Simulation summary

triclinic AlGa2In3P2As4 (P1, triclinic) was studied in HSE06, where its average volume per atom equals 24.6 Å³/atom.